compound  symmetry  theory  bulk modulus [GPa]
V₄AlSiO₈  F-43m  DFT (r2SCAN)  211
ThLa₂O₃Te₂  P4/nmm  DFT (r2SCAN)  49